First-principles data

Within rev-vdW-DF2 on r²SCAN+rVV10 geometries, one NH3 molecule in a-SiN:H ([H] = 20 at.%, cell composition Si₄₄N₆₂H₂₆) (remark: not checked against measurements; the glass is a bond-switching model; for the intact gas, which may also react with the glass; in some cells a lower path may be missing) is found to have an energy barrier for permeation from the gas phase to the highest saddle point on the most favourable path through the glass, median across 5 simulation cells of 1.77 eV.
Within HSE06 ΔSCF, an O atom (bonded to 2 Si at 1.64 to 1.65 Å with an angle of 133°; 2.6 Å into the amorphous SiO2 from the Si/SiO2 interface at the channel's upper face) in a stack of HfO2/SiO2 on Si(001) (model 2) (remark: atoms' shifts narrowly missed their lab check; one small model of the interface) is found to have an O 1s photoelectron peak shift in binding energy, zeroed at the mean line within the amorphous SiO₂ film on the channel's upper side of -0.23 eV.
Within B2GP-PLYP-D3(BJ)//ωB97X-D3(BJ), the gas-phase dissociative electron attachment e⁻ + SnCl2(NEtMe) → SnCl2 + NEtMe⁻ (remark: not checked against measurements) is found to have a thermochemical threshold E_th(0 K) of 0.49 eV.
The reaction Ge2H6(g) → GeH3* + GeH3* (dissociative adsorption) at two top atoms that surface each other across a trough (bare Si and bare Si) on otherwise H-passivated Si(110) surface (A = 1.25 nm² per surface cell) was studied in rev-vdW-DF2//r²SCAN+rVV10 (remark: not checked against measurements), where its E_ads before reaction (negative = bound) equals -0.50 eV and its energy change on going from the separated reactants to the product equals -2.33 eV.
Within scalar-relativistic r²SCAN, an isolated Ga⁰–I⁰ atom pair (lowest electronic state obtained, classical binary collision, repulsive part of the potential only, energy in the centre-of-mass frame) (remark: not checked against measurements) is found to have a MTCS at 100 eV of 4.67 Å², a MTCS at 300 eV of 2.95 Å², a MTCS at 1000 eV of 1.65 Å² and a MTCS at 3000 eV of 0.866 Å².
Within r²SCAN+rVV10, the reaction Hf(NEtMe)4 → C12H31HfN4* + H* (by C-H scission; Hf(NEtMe)4 = tetrakis(ethylmethylamido)hafnium) at a full inhibitor layer of 3-hexyne (bound by hexyne → C6H9* + ½ H2; 3.2 per nm²) on Ru(0001) (clean surface) (A = 1.57 nm² per cell) is found to have a transition-state Bader charge of the reacting C atom of -0.21 e and a transition-state Bader charge of the reacting H atom of -0.04 e.
Within r²SCAN ΔSCF, an O atom (bonded to 4 Hf at 2.18 to 2.33 Å; 2.2 Å from the defect's centre; 4.6 Å into the amorphous HfO2 from the electrode's outer plane) at an O vacancy (3.3 Å into the amorphous HfO2 from the electrode's outer plane) in a stack of amorphous HfO2 between Ru(0001) electrodes (remark: atoms' shifts narrowly missed their lab check; one small model of the interface; the stack has a lower, rebuilt form; the oxide's binding energies are probably too high) is found to have an O 1s CEBE (zero at E_F, scale calibrated to one measured line) of 531.12 eV.
an isolated Fe⁰–In⁰ atom pair (sign convention: + for a positive In end, state: lowest found) was studied in scalar-relativistic r²SCAN, where its dipole moment function μ(R) at R = 0.3 Å equals 1.76 D, its dipole moment function μ(R) at R = 0.35 Å equals 2.15 D, its dipole moment function μ(R) at R = 0.4 Å equals 1.82 D, its dipole moment function μ(R) at R = 0.45 Å equals 0.97 D, its dipole moment function μ(R) at R = 0.5 Å equals 0.09 D and its dipole moment function μ(R) at R = 0.6 Å equals 1.16 D.
Within DFT-r2SCAN, the substitutional Ru-F pair (both on Cu sites) in copper (Cu) [Fm3̄m] (separated by 4.34 Å in a supercell with 108 lattice sites, nominal site-to-site distance 4.37 Å, 1 host atom adjacent to both) (remark: this method missed its lab check on indium's pairs in Cu and Ag) is found to have a binding energy E_b (positive values indicate an attractive interaction) of 0.036 eV.
Within HSE06 ΔSCF, an O atom (bonded to 2 Si at 1.64 to 1.65 Å with an angle of 163°; 3.8 Å from the defect's centre; 2.4 Å into the amorphous SiO2 from the interface) at interstitial H (charge +1; 5.4 Å into the amorphous SiO2 from the interface) in a stack of SiO₂-covered Si(001) (model #2) (remark: atoms' shifts narrowly missed their lab check; one small model of the interface) is found to have a ΔE_B(O 1s) referenced to the average line position inside the a-SiO₂ layer without the defect of 0.75 eV.
Within r²SCAN+rVV10, the band of the bend of CH bonded to two C (mixed with the C-C stretch of CH bonded to two C; the highest in wavenumber of 7 such; one mode per cell) at the reacting site after the step O-H* + Hf(MeCp)2Me(OMe) → O-Hf(MeCp)2(OMe)* + CH4 on hydroxylated α-Al₂O₃(0001) slab bearing 15.3 bridging OH per square nanometer of surface (in-plane cell area of 1.4 nm²) (remark: such values missed their lab check in r2SCAN+rVV10; the product may have lower forms) is found to have a ν̃_harm of 1422 1/cm.
SiClN(CH₃)₂ on Si-terminated Mo₅Si₃(110) was studied in rev-vdW-DF2, where its minimum adsorbate–surface Si–Mo distance equals 2.48 angstrom, its longest C-N bond length in the adsorbate equals 1.46 angstrom, its d(N–Si) in the adsorbate equals 1.73 angstrom and its d(Si–Cl) in the adsorbate equals 2.12 angstrom.
antipolar orthorhombic Pbca HfO₂ with cation fractions of 6.25% scandium and 6.25% niobium (stress-free, Hf₂₈Sc₂Nb₂O₆₄ SQS supercell, one configuration) was studied in r²SCAN+rVV10, where its mean Bader net atomic charge on scandium equals 2.14 e, its mean Bader net atomic charge on hafnium equals 2.73 e, its mean Bader net atomic charge on niobium equals 2.89 e and its mean Bader net atomic charge on oxygen equals -1.35 e.
Within ωB97M-V/C-PCM//B3LYP-D4 with no outer waters, the aqueous equilibrium [Fe(H2O)6]²⁺ + C2H4O7P2⁴⁻ ⇌ [Fe(C2H4O7P2)(H2O)4]²⁻ + 2 H2O (ligand, in any protonation state: 1-hydroxyethane-1,1-diphosphonate) (remark: the same calculation in ωB97M-V/SMD missed its lab check) is found to have a lg K for complex formation at 25 °C of 43.1.
an unsupported (110) nanosheet comprising 4 cationic layers of orthorhombic Pca21-HfO₂ (polar axis along c, clean surfaces) was studied in one-shot HSE06 on r²SCAN+rVV10 orbitals and geometries (remark: not checked against measurements), where its E_surf (mean of both faces) equals 1.59 J m⁻², its relative energy with the bulk monoclinic (P21/c) phase set to zero equals 977.6 meV per cation and its bulk energy of the parent phase with respect to monoclinic P21/c bulk equals 71.9 meV per cation.
Within RPBE//rev-vdW-DF2, the reaction Mo((CH3)3CN)2(N(CH3)2)2* + O* → Mo((CH3)3CN)2(CH3NCH2)(N(CH3)2)* + OH* on Mo(110) (remark: this method puts whole depositions too far uphill) is found to have a reaction energy for separately adsorbed reactants and products of -0.01 eV.
Within transition-state theory on HSE06-D3(BJ)//r²SCAN+rVV10 with a ωB97M-V cluster correction, the etch step (*O)3SiF + CH3F(g) → (*O)2SiF2 + *OCH3 (CH3F breaking the Si-O back bond) on hydroxylated α-cristobalite SiO₂(101) (4.9 OH/nm², single silanols) (simulation cell of 1.63 nm²) (remark: r2SCAN+rVV10 missed its lab check on barriers) is found to have a log base 10 of the number of barrier crossings per second per open site from the gas at 25 °C and 1 Torr of -41.0, a log base 10 of the number of barrier crossings per second per open site from the gas at 250 °C and 1 Torr of -22.5, a log base 10 of the number of barrier crossings per second per open site from the gas at 600 °C and 1 Torr of -12.4, a log10 of the rate constant in s⁻¹ for passage from the adsorbed state through the TS at 25 °C of -37.1, a log10 of the rate constant in s⁻¹ for passage from the adsorbed state through the TS at 250 °C of -16.2 and a log10 of the rate constant in s⁻¹ for passage from the adsorbed state through the TS at 600 °C of -5.0.
Within RPBE, a single Cu adatom on 3% biaxially tensile-strained Ir(111) (remark: not checked against measurements) is found to have an E_a for hopping along the fast-diffusion direction of 0.135 eV.
Within DFT-PBEsol, non-polar orthorhombic (Pbcn) Hf0.5Zr0.5O2 with Ce on 6.25% of the cation sites (clamped to the polar phase's (111) plane at +2% biaxial strain, in its own lowest orientation, one quasi-random Hf15Zr15Ce2O64 cell) (remark: not checked against measurements) is found to have a film energy relative to the polar orthorhombic phase (Pca2_1) film of 59.2 meV per formula unit.
Within DFT-r2SCAN, an interstitial O₂ molecule in amorphous In-Ga-Zn oxide (In:Ga:Zn = 2:1:2) (remark: a learned potential made the glass; not checked against measurements, and a related check on crystals missed) is found to have a standard deviation of the transition level ε(0/-2) over void-adjacent sites of 0.19 eV, a standard deviation of the transition level ε(0/-1) over void-adjacent sites of 0.18 eV and a standard deviation of the transition level ε(-1/-2) over void-adjacent sites of 0.21 eV.
rutile-type TiO₂ with 2 substitutional Al on the Ti sublattice and 1 vacancy on the O sublattice per 16-formula-unit cell (minimum-energy configuration among those tried, (110) film with in-plane lattice fixed to IrO₂, SG Cm, ideal rutile axes a ≤ b, one domain, 0 K, constant strain) was studied in DFT (LDA) (remark: the same calculation in r2SCAN+rVV10 missed its lab check; the rutile cell can't hold a distortion that may lower it; for one orientation of the dopants; the cell is polar, so this may be a frozen ferroelectric's response; undoped rutile TiO2 comes out much too soft), where its ⟨ε_s⟩ equals 68.4, its static dielectric constant ε_s normal to the film plane equals 47.8, its ε_s along a equals 66.7, its static κ along the b axis equals 66.7 and its static dielectric tensor component ε_cc equals 71.8.
Within DFT-PBEsol, Fe in an interstitial position (Feᵢ) in 4H-silicon carbide (minimum-energy geometry along the jump path) (remark: a rival form or path lies close; not checked against measurements) is found to have a relaxation volume in charge state +2 with the Fermi level at the valence band maximum of 4.9 Å^3 and a relaxation volume in charge state +2 with the Fermi level at the conduction band minimum of 5.3 Å^3.
AlMe3 adsorbed on fluorinated MgO(111), with 13.1 bridging F per nm² (adsorbed without dissociation, 1.09/nm²) was studied in ωB97M-V//r²SCAN+rVV10 (remark: not checked against measurements; counts from the monomer, though the vapour can be largely dimers), where its electronic adsorption energy ΔE_ads, exothermic negative equals -0.47 eV.
Within RPBE at r²SCAN's lattice, the Sn-S pair (Sn_{Zn}–S_{O}) in zinc oxide (ZnO) (charge +2, C3v symmetry, local vibrational mode: the 2nd highest of 2 found about its light atoms, 2-fold degenerate, in a phonon gap) (remark: its lab check passed, but had no case like this; further local modes may be missing) is found to have a ν_harm of 337 1/cm.